First-principles data

DFT (r2SCAN) run on Sc3Ti3In2 (space group Pm) finished: number of 5p electrons per indium atom in filled states = 2.9, mean energy of the filled indium 5p states measured from the Fermi level = -1.98 eV